Simulation summary

PBEsol run on gallium orthovanadate [Cmcm] finished: electron effective mass m* = 2.89 m_e